Relaxed structures from a DFT study of the reaction O-H* + TiCl4 → O-TiCl3* + HCl (first ligand exchange) on hydroxylated monoclinic ZrO2(-111), with 2.3 terminal OH, 2.3 bridging OH and 2.3 H2O per nm²

They can include metastable forms, forms that only their symmetry keeps from distorting, and reference structures, such as a clean host or a free molecule. Many lattices were held, and may come from another functional. Learned potentials proposed many of the starting structures, and made any amorphous part.

A slab (4 Cl, 24 H, 84 O, 1 Ti and 36 Zr atoms), relaxed in r2SCAN+rVV10 with the first 54 atoms held:
149
Lattice="11.9703 0 0 -4.9808 11.1149 0 0 0 27.5" pbc="T T F"
H 5.86 0.413 6.001
H 0.212 4.119 6
H 6.529 7.819 6
H 2.756 1.686 6.136
H 9.077 5.382 6.142
H 3.428 9.094 6.138
O 3.111 2.58 6.241
H 2.304 3.185 6.204
O -2.541 6.278 6.242
H 8.622 6.88 6.203
O 3.781 9.988 6.242
H 2.974 10.592 6.203
O 6.649 0.411 6.551
O 0.999 4.117 6.552
O 7.317 7.815 6.551
H 7.423 2.475 6.791
H 1.771 6.178 6.792
H -3.879 9.885 6.791
O 7.936 3.178 7.227
O 2.284 6.882 7.227
O -3.366 10.587 7.227
O 10.723 0.509 7.805
O 5.073 4.215 7.805
O -0.578 7.92 7.805
O 4.259 0.51 7.94
O -1.391 4.214 7.941
O 4.928 7.92 7.941
Zr 9.599 2.321 8.351
Zr 3.822 2.596 8.441
Zr 3.948 6.026 8.35
Zr -1.828 6.301 8.441
Zr -1.702 9.731 8.35
Zr 4.492 10.006 8.441
O 8.315 0.715 8.514
O 2.665 4.42 8.515
O -2.986 8.125 8.513
Zr 6.312 0.16 8.611
O 1.773 2 8.565
Zr 0.662 3.865 8.612
O 8.094 5.705 8.568
Zr 6.982 7.569 8.611
O 2.442 9.41 8.565
Zr 0.514 0.441 8.912
Zr 6.833 4.146 8.912
Zr 1.183 7.851 8.911
O 5.869 2.146 9.228
O 0.219 5.851 9.228
O 6.539 9.556 9.228
O -0.573 2.288 9.497
O 5.747 5.994 9.497
O 0.096 9.698 9.497
O 8.567 3.174 9.825
O 2.917 6.88 9.825
O -2.733 10.584 9.825
O 3.787 2.915 10.483
O -1.882 6.602 10.499
O 4.456 10.334 10.487
O 6.683 0.211 10.883
O 1.024 3.925 10.883
O 7.35 7.614 10.878
O 6.544 4.047 11.044
O 0.888 7.743 11.048
O 0.213 0.326 11.059
Zr 5.526 2.05 11.396
Zr -0.143 5.755 11.397
Zr 6.194 9.451 11.395
O 4.248 0.459 11.61
O -1.403 4.158 11.632
Zr 6.057 6.055 11.649
O 4.907 7.86 11.583
Zr -0.247 2.352 11.697
Zr 0.407 9.764 11.662
Zr 2.941 7.286 11.834
Zr -2.71 10.97 11.838
O 9.76 1.736 11.925
Zr 8.604 3.575 11.855
O 4.084 5.452 11.879
O -1.56 9.138 11.85
Zr 8.469 0.143 12.074
Zr 2.82 3.849 12.064
Zr -2.831 7.556 12.094
O 1.802 1.869 12.401
O 2.445 9.282 12.431
O 8.087 5.573 12.451
O 7.339 2.032 12.606
O 1.649 5.722 12.637
O -3.981 9.389 12.632
O 4.55 2.972 12.964
O -1.092 6.675 13.003
O 5.162 10.265 12.987
O -0.178 2.8 13.718
O 6.089 6.521 13.678
O 0.436 10.156 13.686
O 3.246 7.36 13.987
O -2.331 11.044 13.955
O 8.989 3.755 14.098
O 8.103 0.057 14.225
O 2.458 3.758 14.21
O -3.172 7.452 14.268
O 0.167 0.181 14.543
Zr 1.547 1.711 14.56
Zr 7.777 5.506 14.594
Zr 2.178 9.209 14.585
Zr 7.693 2.066 14.843
O 6.546 3.923 14.758
Zr 2.001 5.753 14.779
O 0.903 7.625 14.921
Zr -3.614 9.498 14.852
O 5.711 1.494 14.974
Zr 4.516 3.334 15.005
Zr -1.114 7.102 15.048
Zr 5.209 10.754 15
O -0.011 5.205 15.099
Zr 5.025 7.324 15.169
O 6.431 8.883 15.208
Zr -0.587 11.037 15.181
Zr -1.213 3.537 15.28
O 9.744 1.657 15.414
O 3.973 5.414 15.504
O -1.54 9.094 15.483
O 3.331 1.729 15.641
O 3.947 9.125 15.694
O 9.449 5.526 16.009
O 0.54 2.579 16.175
O 6.534 6.28 16.237
O 1.094 10.169 16.266
O -3.473 10.729 16.602
H 1.615 10.852 16.721
O 7.412 1.954 16.899
H 7.039 6.797 16.895
H 0.533 2.177 17.048
O 1.791 5.995 17.043
H 7.012 10.839 17.06
H 6.073 2.82 17.222
O 5.254 3.413 17.156
O -0.734 6.854 17.233
O 5.995 10.892 17.169
H 5.607 4.304 17.32
H 0.842 6.161 17.288
H -2.948 10.339 17.312
H 8.168 2.093 17.483
H 2.181 5.37 17.663
H -0.558 7.652 17.749
H 5.756 10.143 17.727
Cl -3.489 7.937 17.849
Ti -2.363 5.833 17.942
Cl -1.394 3.637 17.954
Cl 7.695 4.901 18.742
Cl -1.435 6.242 19.97

A slab (4 Cl, 24 H, 84 O, 1 Ti and 36 Zr atoms), relaxed in r2SCAN+rVV10 with the first 54 atoms held:
149
Lattice="11.9703 0 0 -4.9808 11.1149 0 0 0 27.5" pbc="T T F"
H 5.86 0.413 6.001
H 0.212 4.119 6
H 6.529 7.819 6
H 2.756 1.686 6.136
H 9.077 5.382 6.142
H 3.428 9.094 6.138
O 3.111 2.58 6.241
H 2.304 3.185 6.204
O -2.541 6.278 6.242
H 8.622 6.88 6.203
O 3.781 9.988 6.242
H 2.974 10.592 6.203
O 6.649 0.411 6.551
O 0.999 4.117 6.552
O 7.317 7.815 6.551
H 7.423 2.475 6.791
H 1.771 6.178 6.792
H -3.879 9.885 6.791
O 7.936 3.178 7.227
O 2.284 6.882 7.227
O -3.366 10.587 7.227
O 10.723 0.509 7.805
O 5.073 4.215 7.805
O -0.578 7.92 7.805
O 4.259 0.51 7.94
O -1.391 4.214 7.941
O 4.928 7.92 7.941
Zr 9.599 2.321 8.351
Zr 3.822 2.596 8.441
Zr 3.948 6.026 8.35
Zr -1.828 6.301 8.441
Zr -1.702 9.731 8.35
Zr 4.492 10.006 8.441
O 8.315 0.715 8.514
O 2.665 4.42 8.515
O -2.986 8.125 8.513
Zr 6.312 0.16 8.611
O 1.773 2 8.565
Zr 0.662 3.865 8.612
O 8.094 5.705 8.568
Zr 6.982 7.569 8.611
O 2.442 9.41 8.565
Zr 0.514 0.441 8.912
Zr 6.833 4.146 8.912
Zr 1.183 7.851 8.911
O 5.869 2.146 9.228
O 0.219 5.851 9.228
O 6.539 9.556 9.228
O -0.573 2.288 9.497
O 5.747 5.994 9.497
O 0.096 9.698 9.497
O 8.567 3.174 9.825
O 2.917 6.88 9.825
O -2.733 10.584 9.825
O 3.769 2.898 10.497
O -1.88 6.59 10.495
O 4.439 10.283 10.493
O 6.672 0.192 10.881
O 1.025 3.909 10.881
O 7.34 7.616 10.886
O 0.224 0.331 11.049
O 0.887 7.737 11.047
O 6.539 4.045 11.05
Zr 5.513 2.052 11.405
Zr -0.127 5.746 11.402
Zr 6.185 9.448 11.391
O 4.25 0.458 11.659
Zr -0.255 2.347 11.658
O -1.4 4.162 11.658
Zr 6.057 6.06 11.699
O 4.921 7.862 11.677
Zr 0.41 9.746 11.659
O 9.736 1.725 11.83
Zr 8.59 3.554 11.834
O -1.581 9.148 11.821
Zr -2.705 10.98 11.836
O 4.093 5.444 11.855
Zr 2.938 7.254 11.86
Zr 8.465 0.14 12.066
Zr 2.823 3.855 12.094
Zr -2.824 7.553 12.071
O 1.787 1.867 12.446
O 8.097 5.565 12.435
O 2.45 9.251 12.453
O 7.314 2 12.595
O 1.669 5.707 12.621
O -4 9.408 12.633
O 4.568 3.016 12.986
O -1.074 6.72 12.982
O 5.255 10.393 12.988
O -0.255 2.687 13.685
O 0.37 10.042 13.685
O 6.081 6.424 13.771
O 8.905 3.62 13.98
O -2.416 11.018 13.977
O 3.284 7.298 14.058
O 8.101 0.035 14.184
O -3.194 7.446 14.222
O 2.475 3.743 14.253
Zr 1.485 1.748 14.594
Zr 7.84 5.424 14.557
Zr 2.147 9.164 14.602
Zr 7.658 2.006 14.829
Zr -3.635 9.436 14.784
O 5.639 1.441 14.867
O 0.032 5.158 14.917
Zr 2.03 5.715 14.903
O 0.231 0.176 14.996
O 6.573 3.849 14.95
Zr -1.114 7.016 15.032
O 0.92 7.578 15.004
Zr 5.169 10.74 15.012
Zr 4.521 3.281 15.056
O 6.38 8.859 15.124
Zr -1.271 3.586 15.159
Zr -0.612 10.981 15.167
Zr 5.026 7.288 15.293
O 9.712 1.684 15.462
O -2.361 5.411 15.632
O 4.091 5.357 15.605
O -1.665 9.087 15.553
O 3.929 9.149 15.64
O 3.236 1.654 15.663
O 1.077 10.178 16.218
O 0.395 2.743 16.266
O 6.852 6.23 16.357
H 1.601 10.923 16.611
H 0.912 3.45 16.699
O 7.315 1.397 16.823
O 1.665 5.408 16.949
O -3.834 9.491 17.077
H 6.014 2.306 17.221
O 5.156 2.831 17.195
H 0.339 6.282 17.296
O -0.527 6.804 17.253
O 5.39 10.882 17.322
H 8.088 1.415 17.398
H 7.326 9.037 17.372
H 2.436 5.462 17.527
H 11.141 0.271 17.613
H -3.107 9.064 17.557
H -1.171 6.348 17.81
H 5.373 10.026 17.792
H 5.181 3.48 17.92
Cl 5.271 7.871 18.038
Cl 8.287 4.122 18.13
Ti 6.959 5.963 18.082
Cl 8.473 7.263 19.14
Cl 5.338 4.992 19.36

A slab (4 Cl, 24 H, 84 O, 1 Ti and 36 Zr atoms), relaxed in r2SCAN+rVV10 with the first 54 atoms held:
149
Lattice="11.9703 0 0 -4.9808 11.1149 0 0 0 27.5" pbc="T T F"
H 5.86 0.413 6.001
H 0.212 4.119 6
H 6.529 7.819 6
H 2.756 1.686 6.136
H 9.077 5.382 6.142
H 3.428 9.094 6.138
O 3.111 2.58 6.241
H 2.304 3.185 6.204
O -2.541 6.278 6.242
H 8.622 6.88 6.203
O 3.781 9.988 6.242
H 2.974 10.592 6.203
O 6.649 0.411 6.551
O 0.999 4.117 6.552
O 7.317 7.815 6.551
H 7.423 2.475 6.791
H 1.771 6.178 6.792
H -3.879 9.885 6.791
O 7.936 3.178 7.227
O 2.284 6.882 7.227
O -3.366 10.587 7.227
O 10.723 0.509 7.805
O 5.073 4.215 7.805
O -0.578 7.92 7.805
O 4.259 0.51 7.94
O -1.391 4.214 7.941
O 4.928 7.92 7.941
Zr 9.599 2.321 8.351
Zr 3.822 2.596 8.441
Zr 3.948 6.026 8.35
Zr -1.828 6.301 8.441
Zr -1.702 9.731 8.35
Zr 4.492 10.006 8.441
O 8.315 0.715 8.514
O 2.665 4.42 8.515
O -2.986 8.125 8.513
Zr 6.312 0.16 8.612
O 1.773 2 8.566
Zr 0.662 3.864 8.612
O 8.094 5.704 8.568
Zr 6.982 7.569 8.612
O 2.442 9.41 8.565
Zr 0.514 0.441 8.912
Zr 6.834 4.146 8.912
Zr 1.183 7.85 8.912
O 5.869 2.146 9.228
O 0.219 5.851 9.228
O 6.539 9.556 9.228
O -0.573 2.288 9.497
O 5.747 5.994 9.497
O 0.096 9.698 9.497
O 8.567 3.174 9.825
O 2.917 6.88 9.825
O -2.733 10.584 9.825
O 3.774 2.906 10.495
O -1.875 6.604 10.486
O 4.443 10.311 10.488
O 6.68 0.215 10.879
O 1.019 3.905 10.887
O 7.351 7.598 10.873
O 0.89 7.749 11.048
O 0.218 0.343 11.051
O 6.546 4.036 11.051
Zr 5.509 2.05 11.393
Zr -0.13 5.751 11.396
Zr 6.201 9.444 11.379
O 4.242 0.459 11.613
O -1.409 4.159 11.643
O 4.923 7.863 11.634
Zr -0.264 2.36 11.703
Zr 6.064 6.046 11.665
Zr 0.412 9.762 11.66
O 4.089 5.438 11.848
Zr 2.94 7.268 11.84
Zr -2.715 10.979 11.839
O 9.732 1.736 11.876
Zr 8.6 3.56 11.856
O -1.551 9.147 11.873
Zr 8.467 0.142 12.071
Zr 2.815 3.858 12.084
Zr -2.826 7.556 12.068
O 1.771 1.872 12.447
O 2.461 9.284 12.436
O 8.116 5.549 12.461
O 7.3 2.01 12.64
O 1.665 5.707 12.602
O -3.987 9.414 12.587
O 4.558 2.966 12.996
O -1.103 6.657 12.974
O 5.235 10.38 12.955
O -0.255 2.762 13.748
O 6.081 6.399 13.689
O 0.463 10.224 13.678
O 3.289 7.336 13.98
O -2.378 11.035 13.978
O 8.943 3.597 14.083
O 8.159 0.062 14.243
O 2.465 3.768 14.241
O -3.177 7.481 14.206
Zr 1.488 1.76 14.584
Zr 7.828 5.471 14.603
Zr 2.176 9.173 14.577
O 0.883 7.642 14.682
Zr 7.625 2.047 14.824
Zr 2.058 5.783 14.845
Zr -3.613 9.442 14.841
O 0.254 0.148 14.908
O 6.351 8.837 14.904
Zr 4.497 3.317 15.041
O 6.555 3.896 14.968
Zr -1.123 7.08 15.012
Zr 5.235 10.593 14.979
O 5.695 1.49 15.067
O 0.069 5.239 15.098
Zr 5.048 7.252 15.182
Zr -0.61 11.006 15.163
Zr -1.222 3.722 15.313
O 4.106 5.361 15.46
O -1.586 9.132 15.52
O 9.801 1.596 15.563
O -2.37 5.503 15.646
O 3.265 1.669 15.679
O 3.945 9.076 15.684
O 0.498 2.721 16.213
O 6.744 6.45 16.258
O 1.023 10.034 16.266
H 9.863 1.588 16.535
H 7.26 7.141 16.714
O 2.007 6.372 16.832
O 7.632 1.901 16.933
O -3.969 9.141 16.9
H 1.484 10.549 16.943
H 0.458 2.408 17.123
O -0.359 7.288 17.148
H 0.562 6.858 17.198
H -0.168 8.237 17.219
O 5.907 10.64 17.191
O 4.704 3.425 17.309
H 6.729 10.058 17.281
H 2.584 5.936 17.466
H -3.197 9.134 17.476
H 5.351 4.062 17.661
H 4.845 2.615 17.842
Cl 10.076 3.406 17.924
H 5.366 10.588 17.993
Ti 7.806 2.202 18.588
Cl 5.818 1.137 19.16
Cl 7.121 4.266 19.209
Cl 9.103 0.651 19.615

A slab (24 H, 84 O and 36 Zr atoms), relaxed in r2SCAN+rVV10 with the first 54 atoms held:
144
Lattice="11.9703 0 0 -4.9808 11.1149 0 0 0 27.5" pbc="T T F"
H 5.86 0.413 6.001
H 0.212 4.119 6
H 6.529 7.819 6
H 2.756 1.686 6.136
H 9.077 5.382 6.142
H 3.428 9.094 6.138
O 3.111 2.58 6.241
H 2.304 3.185 6.204
O -2.541 6.278 6.242
H 8.622 6.88 6.203
O 3.781 9.988 6.242
H 2.974 10.592 6.203
O 6.649 0.411 6.551
O 0.999 4.117 6.552
O 7.317 7.815 6.551
H 7.423 2.475 6.791
H 1.771 6.178 6.792
H -3.879 9.885 6.791
O 7.936 3.178 7.227
O 2.284 6.882 7.227
O -3.366 10.587 7.227
O 10.723 0.509 7.805
O 5.073 4.215 7.805
O -0.578 7.92 7.805
O 4.259 0.51 7.94
O -1.391 4.214 7.941
O 4.928 7.92 7.941
Zr 9.599 2.321 8.351
Zr 3.822 2.596 8.441
Zr 3.948 6.026 8.35
Zr -1.828 6.301 8.441
Zr -1.702 9.731 8.35
Zr 4.492 10.006 8.441
O 8.315 0.715 8.514
O 2.665 4.42 8.515
O -2.986 8.125 8.513
Zr 6.312 0.16 8.612
O 1.773 2 8.566
Zr 0.662 3.864 8.612
O 8.094 5.704 8.568
Zr 6.982 7.569 8.612
O 2.442 9.41 8.565
Zr 0.514 0.441 8.912
Zr 6.834 4.146 8.912
Zr 1.183 7.85 8.912
O 5.869 2.146 9.228
O 0.219 5.851 9.228
O 6.539 9.556 9.228
O -0.573 2.288 9.497
O 5.747 5.994 9.497
O 0.096 9.698 9.497
O 8.567 3.174 9.825
O 2.917 6.88 9.825
O -2.733 10.584 9.825
O 3.767 2.908 10.49
O -1.871 6.605 10.492
O 4.447 10.316 10.497
O 6.674 0.185 10.871
O 1.025 3.906 10.878
O 7.351 7.605 10.879
O 0.227 0.338 11.047
O 6.54 4.046 11.046
O 0.896 7.749 11.053
Zr 5.517 2.046 11.397
Zr -0.129 5.746 11.399
Zr 6.19 9.45 11.39
O 4.243 0.456 11.636
O 4.92 7.869 11.638
Zr -0.254 2.351 11.66
O -1.398 4.158 11.652
Zr 6.068 6.046 11.66
Zr 0.418 9.758 11.66
Zr 2.94 7.269 11.842
Zr -2.71 10.972 11.839
O 9.752 1.732 11.852
Zr 8.591 3.544 11.856
O 4.09 5.448 11.853
O -1.56 9.144 11.862
Zr 8.467 0.16 12.088
Zr 2.824 3.859 12.084
Zr -2.826 7.553 12.074
O 1.772 1.868 12.458
O 7.313 1.993 12.55
O 8.121 5.551 12.454
O 2.473 9.284 12.456
O 1.666 5.707 12.613
O -3.989 9.412 12.612
O 4.535 2.985 12.98
O -1.094 6.662 12.991
O 5.259 10.407 12.985
O -0.261 2.719 13.715
O 6.093 6.436 13.681
O 0.443 10.157 13.682
O 3.288 7.331 13.998
O -2.403 11.034 13.991
O 8.959 3.579 14.056
O -3.17 7.463 14.228
O 8.187 0.074 14.27
O 2.448 3.761 14.269
Zr 1.507 1.764 14.597
Zr 7.837 5.452 14.586
Zr 2.176 9.184 14.585
O 6.525 3.933 14.799
O 0.89 7.642 14.768
Zr -3.616 9.434 14.847
O 5.628 1.472 14.915
Zr 7.597 2.058 14.924
Zr 2.062 5.783 14.867
O 6.346 8.854 14.921
O 0.261 0.169 15.026
Zr 4.506 3.307 15.044
Zr -1.125 7.054 15.029
Zr 5.233 10.628 15.02
O 0.076 5.209 15.07
Zr -1.212 3.671 15.189
Zr 5.058 7.251 15.169
Zr -0.614 11.013 15.152
O 4.097 5.356 15.521
O -1.59 9.116 15.54
O 3.246 1.672 15.703
O -2.36 5.437 15.687
O 3.951 9.082 15.71
O 9.846 1.65 15.769
O 0.397 2.711 16.283
O 6.746 6.425 16.266
O 1.062 10.144 16.272
H 9.278 1.675 16.584
H 7.272 7.141 16.676
H 1.584 10.825 16.732
O 7.532 2.031 16.818
H 0.108 1.983 16.85
O 1.954 6.307 16.88
O -3.979 9.044 16.909
H 6.265 2.682 17.129
O 5.336 3.216 17.162
H 0.54 6.807 17.225
O -0.391 7.231 17.192
H -0.213 8.181 17.264
H 6.724 9.915 17.276
O 5.864 10.464 17.283
H 5.595 4.115 17.407
H 2.519 5.839 17.501
H -3.196 9.057 17.469
H 5.221 9.95 17.784

A slab (3 Cl, 23 H, 84 O, 1 Ti and 36 Zr atoms), relaxed in r2SCAN+rVV10 with the first 54 atoms held:
147
Lattice="11.9703 0 0 -4.9808 11.1149 0 0 0 27.5" pbc="T T F"
H 5.86 0.413 6.001
H 0.212 4.119 6
H 6.529 7.819 6
H 2.756 1.686 6.136
H 9.077 5.382 6.142
H 3.428 9.094 6.138
O 3.111 2.58 6.241
H 2.304 3.185 6.204
O -2.541 6.278 6.242
H 8.622 6.88 6.203
O 3.781 9.988 6.242
H 2.974 10.592 6.203
O 6.649 0.411 6.551
O 0.999 4.117 6.552
O 7.317 7.815 6.551
H 7.423 2.475 6.791
H 1.771 6.178 6.792
H -3.879 9.885 6.791
O 7.936 3.178 7.227
O 2.284 6.882 7.227
O -3.366 10.587 7.227
O 10.723 0.509 7.805
O 5.073 4.215 7.805
O -0.578 7.92 7.805
O 4.259 0.51 7.94
O -1.391 4.214 7.941
O 4.928 7.92 7.941
Zr 9.599 2.321 8.351
Zr 3.822 2.596 8.441
Zr 3.948 6.026 8.35
Zr -1.828 6.301 8.441
Zr -1.702 9.731 8.35
Zr 4.492 10.006 8.441
O 8.315 0.715 8.514
O 2.665 4.42 8.515
O -2.986 8.125 8.513
Zr 6.312 0.16 8.611
O 1.773 2 8.565
Zr 0.662 3.865 8.612
O 8.094 5.705 8.568
Zr 6.982 7.569 8.611
O 2.442 9.41 8.565
Zr 0.514 0.441 8.912
Zr 6.833 4.146 8.912
Zr 1.183 7.851 8.911
O 5.869 2.146 9.228
O 0.219 5.851 9.228
O 6.539 9.556 9.228
O -0.573 2.288 9.497
O 5.747 5.994 9.497
O 0.096 9.698 9.497
O 8.567 3.174 9.825
O 2.917 6.88 9.825
O -2.733 10.584 9.825
O 3.785 2.921 10.487
O -1.872 6.623 10.489
O 4.461 10.353 10.485
O 6.677 0.212 10.883
O 1.034 3.907 10.88
O 7.359 7.63 10.88
O 6.547 4.058 11.05
O 0.221 0.333 11.056
O 0.886 7.752 11.051
Zr 5.526 2.053 11.396
Zr -0.132 5.748 11.382
Zr 6.188 9.458 11.394
O 4.907 7.861 11.528
O 4.244 0.462 11.605
O -1.406 4.153 11.59
Zr -0.246 2.345 11.684
Zr 6.06 6.071 11.659
Zr 0.399 9.777 11.696
Zr 8.596 3.581 11.84
Zr 2.947 7.293 11.825
O 9.761 1.73 11.923
O 4.107 5.451 11.919
O -1.557 9.15 11.885
Zr -2.706 10.994 11.853
Zr 8.463 0.151 12.069
Zr 2.821 3.841 12.075
Zr -2.825 7.565 12.083
O 8.101 5.602 12.448
O 2.437 9.298 12.416
O 1.796 1.872 12.459
O 7.32 2.022 12.603
O 1.673 5.723 12.602
O -3.985 9.412 12.639
O 4.544 2.941 12.98
O -1.109 6.618 12.974
O 5.123 10.225 12.988
O -0.182 2.863 13.69
O 6.147 6.651 13.677
O 0.44 10.2 13.744
O 8.944 3.676 13.974
O 3.319 7.395 13.957
O -2.293 11.038 13.988
O 2.469 3.813 14.223
O 8.113 0.09 14.255
O -3.103 7.555 14.281
O 0.113 0.238 14.382
Zr 2.192 9.194 14.541
Zr 1.476 1.725 14.639
Zr 7.838 5.516 14.582
O 6.516 3.987 14.672
Zr 2.056 5.79 14.75
O 0.923 7.603 14.724
Zr 7.706 2.122 14.831
Zr -3.633 9.556 14.816
Zr 4.531 3.432 15
Zr -1.087 6.991 15.02
Zr 5.191 10.781 14.996
O 5.764 1.51 15.116
O 0.099 5.196 15.095
Zr -1.264 3.629 15.162
Zr 5.085 7.365 15.19
Zr 4.396 0.045 15.266
O 6.46 8.998 15.292
O 9.736 1.708 15.466
O 4.052 5.492 15.492
O 3.303 1.849 15.572
O -2.364 5.423 15.654
O 3.949 9.129 15.678
O -1.509 9.11 15.755
O 6.719 6.381 16.237
O 0.319 2.642 16.296
O 0.987 9.838 16.307
O -3.516 10.99 16.404
O 7.647 2.83 16.798
H 0.859 3.156 16.91
O 1.806 5.891 17.011
H 7.206 6.738 16.99
H 6.991 10.991 17.006
O -0.448 7.121 17.071
H 1.473 10.204 17.06
H -2.882 10.971 17.139
O 5.989 11.103 17.11
H 10.876 0.947 17.215
H 6.164 3.201 17.178
O 5.154 3.334 17.18
H 0.939 6.354 17.233
H 8.233 2.485 17.477
Ti -0.701 8.762 17.534
H 4.802 2.518 17.577
H 2.479 6.165 17.643
Cl 4.135 0.264 17.921
Cl -2.696 8.534 18.595
Cl 0.951 8.781 19.142

A slab (3 Cl, 23 H, 84 O, 1 Ti and 36 Zr atoms), relaxed in r2SCAN+rVV10 with the first 54 atoms held:
147
Lattice="11.9703 0 0 -4.9808 11.1149 0 0 0 27.5" pbc="T T F"
H 5.86 0.413 6.001
H 0.212 4.119 6
H 6.529 7.819 6
H 2.756 1.686 6.136
H 9.077 5.382 6.142
H 3.428 9.094 6.138
O 3.111 2.58 6.241
H 2.304 3.185 6.204
O -2.541 6.278 6.242
H 8.622 6.88 6.203
O 3.781 9.988 6.242
H 2.974 10.592 6.203
O 6.649 0.411 6.551
O 0.999 4.117 6.552
O 7.317 7.815 6.551
H 7.423 2.475 6.791
H 1.771 6.178 6.792
H -3.879 9.885 6.791
O 7.936 3.178 7.227
O 2.284 6.882 7.227
O -3.366 10.587 7.227
O 10.723 0.509 7.805
O 5.073 4.215 7.805
O -0.578 7.92 7.805
O 4.259 0.51 7.94
O -1.391 4.214 7.941
O 4.928 7.92 7.941
Zr 9.599 2.321 8.351
Zr 3.822 2.596 8.441
Zr 3.948 6.026 8.35
Zr -1.828 6.301 8.441
Zr -1.702 9.731 8.35
Zr 4.492 10.006 8.441
O 8.315 0.715 8.514
O 2.665 4.42 8.515
O -2.986 8.125 8.513
Zr 6.312 0.16 8.611
O 1.773 2 8.565
Zr 0.662 3.865 8.612
O 8.094 5.705 8.568
Zr 6.982 7.569 8.611
O 2.442 9.41 8.565
Zr 0.514 0.441 8.912
Zr 6.833 4.146 8.912
Zr 1.183 7.851 8.911
O 5.869 2.146 9.228
O 0.219 5.851 9.228
O 6.539 9.556 9.228
O -0.573 2.288 9.497
O 5.747 5.994 9.497
O 0.096 9.698 9.497
O 8.567 3.174 9.825
O 2.917 6.88 9.825
O -2.733 10.584 9.825
O 3.786 2.926 10.487
O -1.871 6.627 10.488
O 4.463 10.355 10.485
O 6.678 0.212 10.881
O 1.035 3.908 10.88
O 7.358 7.631 10.879
O 6.547 4.058 11.049
O 0.222 0.334 11.058
O 0.886 7.753 11.052
Zr 5.527 2.055 11.392
Zr -0.132 5.748 11.382
Zr 6.188 9.458 11.394
O 4.905 7.862 11.525
O 4.244 0.464 11.595
O -1.405 4.152 11.585
Zr -0.245 2.345 11.686
Zr 6.059 6.071 11.658
Zr 0.399 9.78 11.698
Zr 8.597 3.58 11.839
Zr 2.944 7.295 11.825
O 9.763 1.729 11.926
O 4.108 5.453 11.923
O -1.555 9.151 11.893
Zr -2.704 10.998 11.855
Zr 8.462 0.149 12.068
Zr 2.821 3.843 12.077
Zr -2.825 7.566 12.081
O 8.105 5.603 12.441
O 2.434 9.3 12.417
O 1.798 1.875 12.46
O 7.321 2.019 12.6
O 1.672 5.724 12.604
O -3.983 9.413 12.639
O 4.546 2.939 12.978
O -1.116 6.613 12.972
O 5.119 10.216 12.99
O -0.176 2.87 13.692
O 6.155 6.662 13.672
O 0.447 10.229 13.746
O 8.956 3.677 13.97
O 3.318 7.397 13.958
O -2.286 11.046 13.988
O 2.479 3.821 14.227
O 8.112 0.096 14.254
O -3.11 7.554 14.282
O 0.11 0.235 14.367
Zr 2.186 9.203 14.545
Zr 1.476 1.723 14.644
O 6.53 3.993 14.624
Zr 7.842 5.515 14.568
O 0.915 7.611 14.706
Zr 7.714 2.125 14.825
Zr 2.055 5.796 14.755
Zr -3.629 9.562 14.811
Zr 4.534 3.421 14.998
Zr -1.09 6.996 15.016
Zr 5.194 10.785 14.994
O 0.103 5.202 15.102
O 5.759 1.549 15.16
Zr -1.259 3.633 15.165
Zr 5.079 7.376 15.176
Zr 4.401 0.056 15.283
O 6.469 8.989 15.306
O 9.746 1.707 15.454
O 4.055 5.506 15.509
O 3.304 1.853 15.576
O -2.367 5.423 15.651
O -1.524 9.116 15.741
O 3.951 9.137 15.674
O 0.32 2.642 16.297
O 6.679 6.339 16.275
O 0.997 9.85 16.296
O -3.523 11.019 16.385
O 7.673 2.801 16.8
H 0.862 3.12 16.936
H 7.216 6.817 16.924
O 1.798 5.96 17.01
H 6.993 11.001 17
O 5.296 3.659 17.119
O -0.47 7.134 17.061
H 1.46 10.2 17.071
H -2.877 11.025 17.112
O 5.99 11.106 17.108
H 10.873 0.949 17.216
H 6.226 3.243 17.161
H 5.478 4.611 17.176
H 0.912 6.403 17.213
H 8.239 2.421 17.477
Ti -0.781 8.767 17.544
H 2.447 6.272 17.649
Cl 4.092 0.201 17.907
Cl -2.818 8.469 18.508
Cl 0.858 8.768 19.165
